Simulation summary

Within HSE03, the (11-20) surface plane of PdNiIn2Bi (No. 156) (film 4.5 angstroms in thickness) is found to have a calculated band gap E_g of 0.00 eV.

Zr7ScPb8 (No. 8) was studied in DFT-HSE06 (remark: doubtful: it includes the strain energy of another functional's geometry), where its E_f equals -0.22 eV per atom.

SrZn2F6 (No. 162) was studied in DFT-PBEsol, where its cell volume per atom equals 14.2 Å³/atom.

Within DFT-r2SCAN, the (110) surface plane of Fe5Pt3Pd2 (No. 123) (film 7.6 angstroms in thickness) is found to have a surface energy σ of 2.15 J/m2.

Within BEEF-vdW, the (010) surface of CdZnS2 (Pmc21) (20.6 Å film) is found to have an electron affinity (EA) of 4.39 eV.

A film with its surfaces parallel to the (110) planes of Ir4Rh4Ni (~11 Å thick, indexed on the ordered crystal's axes, outermost Ir replaced by Zn) was studied in DFT-HSE06, where its work function φ equals 4.86 eV.

Se substituting for Br in a sheet of LaBrI2 (1 in 8) was studied in DFT-PBEsol, where its VBM depth below vacuum equals 6.04 eV.

Within DFT-HSE06, Sn substituting for In in Mg5ZnIn2 (C2/m) (1 in 8) (remark: doubtful: it includes the strain energy of another functional's geometry) is found to have a substitution energy E_sub of 0.02 eV.

Within DFT-HSE06, a manganese-for-platinum substitution (next to 8 Al, 2 Cu and 1 Pt) in Pt2NiCuAl6 (No. 8) (substitution level 1/6) is found to have a substitution energy E_sub of 4.67 eV.

A silver-for-cadmium substitution in Cd2OSe (No. 122) (substitution level 1/16) was studied in r2SCAN+D3(BJ), where its total spin magnetic moment of the cell equals 1 μB and its largest local magnetic moment (spin contribution) equals 0.223 μB.

The (11-20) surface plane of Ca2LaBiO6 (No. 148) (film 12.0 angstroms in thickness) was studied in DFT-r2SCAN, where its electron affinity (EA) equals 3.66 eV.

Ba2TiSnO6 (No. 225) was studied in PET-OMat-S (machine-learned potential), where its K_0 equals 145 GPa.

A 2D slab of MnS2 (No. 186) (2 monolayers) was studied in r2SCAN+rVV10, where its electron affinity (EA) equals 5.55 eV.

The (110) surface plane of Sc4Pd5Ag (No. 123) (film 7.0 angstroms in thickness) was studied in rev-vdW-DF2, where its calculated band gap E_g equals 0.00 eV.

Within DFT-r2SCAN, the (001) surface plane of TlFeBr3 (No. 62) (film 22.6 angstroms in thickness) is found to have a largest local magnetic moment (spin contribution) of 3.593 μB.

Within DFT-r2SCAN, a neutral carbon vacancy defect (site 1 of 4) in Hf2Ti6C5 (No. 8) (supercell of 26 atoms) is found to have an electronic density of states near the Fermi level (within about 0.4 eV) of 0.574 states/eV per atom.

Within AM05, the (110) surface plane of Ti2WAl (No. 225) (film 4.5 angstroms in thickness) is found to have an electronic density of states near the Fermi level (within about 0.2 eV) of 1.619 states/eV per atom.

An arsenic-for-silicon substitution (site 6 of 6) in SnGe3Si6 (No. 160) (substitution level 1/42) was studied in DFT-PBEsol (remark: doubtful), where its substitution energy E_sub equals 0.41 eV.

The (110) surface plane of In2GeTe (No. 122) (film 9.0 angstroms in thickness) was studied in DFT-HSE06, where its calculated band gap E_g equals 1.30 eV.

Co4Ni (No. 71) was studied in PET-OMat-S (machine-learned potential), where its cell volume per atom equals 10.8 Å³/atom.

Within r2SCAN+SOC, a neutral gallium antisite on the antimony site (site 2 of 3) in In3Ga3PSb5 (No. 25) (supercell of 24 atoms) is found to have an electronic density of states near the Fermi level (within about 0.4 eV) of 0.251 states/eV per atom.

The (11-20) surface plane of RuNi2Cu (No. 160) (film 5.1 angstroms in thickness) was studied in DFT-PBEsol, where its surface energy σ equals 2.61 J/m2.

A zinc-for-gallium substitution in Pd5GaP (No. 123) (substitution level 1/4) was studied in DFT-HSE06, where its electronic density of states near the Fermi level (within about 0.4 eV) equals 0.139 states/eV per atom.

Within DFT-PBEsol, the (110) surface plane of Y5PtZn4 (No. 123) (film 5.0 angstroms in thickness) is found to have an electronic density of states near the Fermi level (within about 0.2 eV) of 1.236 states/eV per atom.

Within DFT-PBEsol, a neutral lead vacancy defect (site 3 of 8) in Pb8S3Se3Te2 (No. 6) (vs. pure elements, 32 atoms/cell) is found to have a ΔE_f of 2.10 eV.

An iridium-for-tungsten substitution in WO3 (No. 113) (substitution level 1/8) was studied in AM05 (remark: doubtful: it includes the strain energy of another functional's geometry), where its substitution energy E_sub equals 7.36 eV.

The (001) surface plane of TiTaGe (No. 139) (film 21.2 angstroms in thickness) was studied in r2SCAN+SOC, where its work function φ equals 3.61 eV.

Within HISS, the (110) surface of Fe2CoAl (F-43m) (8.0 Å film) (remark: doubtful: the cells may be in different spin or electronic states, so their differences needn't come from the stated change) is found to have a work function φ of 4.88 eV.

A germanium-for-arsenic substitution (site 2 of 3) in Ga7P4As3 (No. 8) (substitution level 1/9) was studied in DFT-HSE06 (remark: doubtful), where its calculated largest E_g near the Fermi energy equals 1.550 eV.

Within DFT-HSE06, the (110) surface plane of WRuGe2 (No. 225) (film 8.6 angstroms in thickness) (remark: doubtful: it includes the strain energy of another functional's geometry) is found to have a surface energy σ of 1.12 J/m2.

TaNi3Al2 (No. 123) was studied in DFT-PBEsol, where its electronic density of states near the Fermi level (within about 0.4 eV) equals 0.658 states/eV per atom.

A neutral niobium vacancy defect (next to 14 Nb) in Nb5In (No. 123) (supercell of 24 atoms) was studied in mBEEF, where its electronic density of states near the Fermi level (within about 0.4 eV) equals 0.913 states/eV per atom.